Task: estimate the HSE06 hybrid DFT result for Crᵢ migration in ferroelectric orthorhombic hafnium dioxide (path: the lowest for long-range travel along one line, charge +3) (remark: the supercell may bias an open shell's anisotropy; not checked against measurements).
Answer: minimum eigenvalue of ΔPij = Pij(saddle) − ⟨Pij(ground state)⟩, averaged over orientations, P being the elastic dipole tensor (positive for expansion) -18.8 eV, middle principal value of the elastic dipole difference between the transition state and the orientational average of the ground state, positive for expansion -9.0 eV and largest principal value of the saddle-point elastic dipole tensor relative to the orientationally averaged ground-state dipole tensor (positive for lattice expansion) 12.5 eV

Q: What does r2SCAN+rVV10 on rescaled PBEsol geometries give for the ledge along [011] on the (100) surface terminated by the Al layer of ruthenium monoaluminide (RuAl) (Pm-3m) (most stable PBEsol step-edge termination at mid-range chemical potentials (least coordinated atom: Al, CN 6), stoichiometric, without reconstruction, 1 layer high, derived from the (2 -1 1) vicinal face with 4.2 Å terraces) (remark: this method missed its lab check)?
A: The step energy per repeat unit along the edge is 1509 meV and the step line energy is 357.9 meV/Å.